First-principles data

Si(001)-(2×1)-Cl surface with SB steps (rebonded), reaction GeH2(g) + Cl* → GeH2Cl* (insertion in a surface bond) at a surface Si atom that is rebonded to a step, in-plane supercell area 4.73 nm² | r²SCAN+rVV10 | Ge-Si distance at the transition state (a bond that the reaction forms) 2.89 Å | Ge-Cl distance at the transition state (a bond that the reaction forms) 2.21 Å | Si-Cl distance at the transition state (a bond that the reaction breaks) 3.21 Å | lower bound on the transition state's imaginary frequency 208 cm-1